Simulation summary

1. Sb$_{2}$Te$_{3}$ in R$\bar{3}$m, neutral $\mathrm{v_{Te}}$ center (6-fold site), 35-atom simulation cell: PBE+D3(BJ) mean outward shift of the defect site's first shell of neighbours -0.137 Å, largest shift of a host atom 0.161 Å
2. CuAl$_{4}$ in Immm, neutral $\mathrm{v_{Al}}$ center (next to 11 Al and 1 Cu), 35-atom simulation cell: DFT-PBEsol mean outward shift of the defect site's first shell of neighbours -0.060 Å, largest shift of a host atom 0.123 Å
3. ordered Ge$_{0.125}$Si$_{0.875}$ in C2/m, neutral $\mathrm{Ge_{Si}}$ center (site 1 of 7), 32-atom simulation cell: DFT-PBEsol mean outward shift of the defect site's first shell of neighbours 0.034 Å, largest shift of a host atom 0.040 Å
4. Ge5SiN8 in I-4, neutral N vacancy (next to 3 Ge), 28-atom cell: DFT-PBEsol mean outward shift of the defect site's first shell of neighbours -0.115 Å, largest shift of a host atom 0.206 Å
5. ordered NaAgSe0.25S0.25Te0.5 in I4mm, neutral Se antisite on the Ag site, simulation box of 24 atoms: DFT-r2SCAN mean outward shift of the defect site's first shell of neighbours 0.019 Å, largest shift of a host atom 0.624 Å
6. Sr$_{2}$Sc$_{2}$CAs$_{2}$ in P$\bar{6}$m2, neutral $\mathrm{v_{C}}$ center, 28-atom simulation cell: DFT-r2SCAN mean outward shift of the defect site's first shell of neighbours 0.289 Å, largest shift of a host atom 0.289 Å
7. CdIn$_{2}$Se$_{4}$ in P$\bar{4}$2m, neutral $\mathrm{In_{Cd}}$ center, 28-atom simulation cell: DFT-r2SCAN mean outward shift of the defect site's first shell of neighbours -0.032 Å, largest shift of a host atom 0.041 Å
8. 2H-SiC, neutral $\mathrm{v_{Si}}$ center, 36-atom simulation cell: DFT-PBE mean outward shift of the defect site's first shell of neighbours 0.188 Å, largest shift of a host atom 0.201 Å
9. Bi$_{2}$Se$_{3}$ in Pnma, neutral $\mathrm{Bi_{Se}}$ center (site 2 of 3), 40-atom simulation cell: PBE+D3(BJ) mean outward shift of the defect site's first shell of neighbours 0.111 Å, largest shift of a host atom 0.164 Å
10. HfTe2 in P-3m1, neutral Hf vacancy, 27-atom cell: PBE+D3(BJ) mean outward shift of the defect site's first shell of neighbours -0.018 Å, largest shift of a host atom 0.033 Å
11. CdZnSeTe in Cm, neutral $\mathrm{Zn_{Cd}}$ center, (11$\bar{2}$0) biaxial strain ε = +2.25% (indexed on the ordered crystal's axes), 32 atoms per cell: DFT-PBE mean outward shift of the defect site's first shell of neighbours -0.150 Å, largest shift of a host atom 0.150 Å
12. BiCu in P6$_{3}$/mmc, neutral $\mathrm{Cu_{Bi}}$ center, 32-atom simulation cell: DFT-r2SCAN mean outward shift of the defect site's first shell of neighbours -0.134 Å, largest shift of a host atom 0.135 Å